Computed values

According to PBEsol, CaMgIn (space group P4/nmm) (remark: doubtful) has a density of electronic states g(E) within roughly 0.2 eV on either side of the Fermi level of 0.426 states/eV per atom.